Calculated properties

Crystal, Symmetry, Theory, ΔHf [eV/atom]
intermetallic Zr3IrZn2, No. 164, DFT-r2SCAN, -0.48
intermetallic CaZrRh, No. 129, DFT-r2SCAN, -0.51
intermetallic Nb2CuGa3, No. 194, DFT-r2SCAN, -0.39
FrO8RhS2, No. 2, DFT-r2SCAN, -1.48
mercury manganese chloride HgMn4Cl8, No. 12, r2SCAN+U, -1.49
Ti2NbAl3, Cmmm, DFT-r2SCAN, -0.43
intermetallic PrNi2In, No. 51, DFT-r2SCAN, -0.41
intermetallic Ba2Au6Sn3, No. 189, DFT-r2SCAN, -0.52